DFT results

| Formula | Symmetry | Case | Theory | Remark | Result |
|---|---|---|---|---|---|
| C1 Nb2 S1 Te1 | No. 156 | 2D sheet, 2 layers | r²SCAN+D3(BJ) | doubtful | work function φ 5.91 eV |
| Ca2RhPdSn4 | Amm2 | Ag substituting for Rh, 1 in 4 | optB86b-vdW | doubtful: it includes the strain energy of another functional's geometry | energy of substitution 1.12 eV |
| Hf1 S1 Se7 Sn3 | No. 156 | - | r²SCANh | - | calculated widest DOS gap near the Fermi level EF 1.323 eV; calculated highest occupied to lowest unoccupied eigenvalue gap 1.323 eV |
| Br6 Cs2 U1 | No. 225 | - | PBEsol | - | cell volume per atom 37.0 Å³ per atom |
| TiW2Mn | F-43m | (110) surface, 8.6 Å film | PBEsol | - | mean nearest-neighbour distance 2.565 Å; film thickness t from the outermost nuclear positions 6.597 Å; shortest interatomic distance d_min 2.505 Å |
| Sc2 Te3 | No. 12 | neutral Te interstitial (Te_i), 30-atom cell | HSE06 | - | calculated widest DOS gap near the Fermi level EF 0.875 eV; calculated highest occupied to lowest unoccupied eigenvalue gap 0.875 eV |
| Ca6Mg3Cu10Au2Ga9 | P2 | far pair | vdW-DF2 | - | near-Fermi-level density of states (DOS, window half-width ≈ 0.4 eV) 0.473 states/eV per atom |
| Hg1 Se2 Te2 Zn3 | No. 160 | Fe-for-Zn substitution (FeZn) (site 2 of 3), 1 in 12 | r2SCAN | doubtful: the run may have ended in a false, metastable or unconverged electronic or spin state | energy of substitution 1.32 eV |